HSE06 predicts that monoclinic BaGd₂F₈ (C2/m) has a theoretical band gap of 9.32 eV.